DFT results

According to GGA-PBEsol, AgSbO2 (Pnma, No. 62) has a computed minimum direct band gap of 1.393 eV.

According to PET-OMAD-S (machine-learned potential), Sc4NiPt3Sb4 (P-43m) has a mean atomic volume of 20.3 Å³ per atom.

At the HLE16 level, H4NiO2Br2 (C2/m, No. 12) shows a magnetic moment of 0.22 μB/atom.

At the r2SCAN+D3(BJ) level, zirconium ditelluride (ZrTe2) (R-3m, No. 166) shows a wavenumber of the lowest-lying optical phonon at the Brillouin zone centre (negative if imaginary) of 102.0 cm⁻¹.

At the SevenNet-0 (machine-learned potential) level, PdRuF6 (R-3) (-0.5% biaxial strain in the (0001) plane) shows a wavenumber of the lowest-lying optical phonon at the Brillouin zone centre (negative if imaginary) of 110.8 cm⁻¹.

According to r²SCAN, Na2GeBr2Cl2 (Cmmm, No. 65) has an a of 7.914 Å, a b-axis lattice constant of 11.89 Å, a c of 3.983 Å, a density of 3.095 g/cc, an average nearest-neighbor distance ⟨dNN⟩ of 2.766 Å and a shortest Br–X distance (X in the first shell) of 2.817 Å.

At the HSE level, Cd3BeS2Se2 (R3m, No. 160) shows a computed minimum direct band gap of 1.864 eV.

At the optB88-vdW level, AlGa2P2As (Cm, No. 8) shows a computed Eg of 1.32 eV.

According to r²SCAN, Ni4Cr (I4/m, No. 87) (on the lattice of WNi4) has a wavenumber of the lowest-lying optical phonon at the Brillouin zone centre (negative if imaginary) of 178.0 cm⁻¹.

At the GGA-PBEsol level, ZnLa2BaSe5 (I4/mcm, No. 140) shows a wavenumber of the lowest-lying optical phonon at the Brillouin zone centre (negative if imaginary) of 55.19 cm⁻¹.

According to r²SCAN, ScAgO2 (P63/mmc) (at 16 GPa) (remark: without LO-TO splitting) has an ω_max(Γ) of 757 cm⁻¹.

At the vdW-DF-cx level, LaBr2I (R-3m, No. 166) (remark: doubtful: the cell is unstable against strain in DFT) shows an elastic stiffness c11 of 49.78 GPa, an elastic stiffness c12 of 56.56 GPa, an elastic stiffness c13 of 9.91 GPa, an elastic stiffness c33 of 19.35 GPa and an elastic stiffness c44 of 9.98 GPa.